Simulation summary

Crystal, Space group, Theory, Cell volume per atom [A^3/atom]
HfNbCu2, R3m, r2SCAN, 15
Pb2ScOsO6, No. 146, HSE06, 19
HfFe4As2, No. 136, r2SCAN, 14
HfMoO4, No. 2, r²SCAN+U, 11